DFT results

formula & symmetry & method & BSE depth of the lowest-energy Cl K-edge XAS peak below the CBM [eV] \\
\hline
(HF)4(ClF) & Cm, no. 8 & BSE on r2SCAN & 8.2 \\